Computed values

[r²SCAN] 1T-PtTe2, -1% uniaxial strain along [11-20]: lowest optical phonon frequency at Γ (imaginary shown as negative) = 110.3 cm⁻¹
[LDA] V3Mo3Si2 in R32: formation energy per atom = -0.53 eV atom⁻¹
[vdW-DF2] Ag2CaSe2 in P-3m1, trigonal: hole effective mass m_h* harmonically averaged over directions = 0.205 m₀, Hill shear modulus = 17.90 GPa, aggregate Young's modulus Y (VRH) = 47.30 GPa, elastic stiffness coefficient c11 = 68.09 GPa, elastic stiffness coefficient c12 = 33.13 GPa
[HISS] CdPt3 in Pm-3m, cubic, on the lattice of Pt3Ag (remark: doubtful: differences from other cells or methods may come from unequal k-meshes, smearings or other settings): lowest optical phonon frequency at Γ (imaginary shown as negative) = 126.4 cm⁻¹